{"formula": "amorphous InGaZnO4 quenched at 270 K/ps", "case": "O atom (bonded to 1 In, 1 Ga and 1 Zn; 3.99 Å from the defect) at interstitial H (charge +1; as a hydroxyl; nearest metals Zn at 2.4 Å, Zn at 2.6 Å, In at 2.7 Å, Ga at 3.0 Å and In at 3.0 Å)", "xc": "r2SCAN", "remark": "such values missed their lab check; a learned potential made the glass; includes a lasting rearrangement of the glass", "nuclear quadrupole coupling constant C_Q of ¹⁷O [MHz]": 5.10, "EFG asymmetry parameter η": 0.44}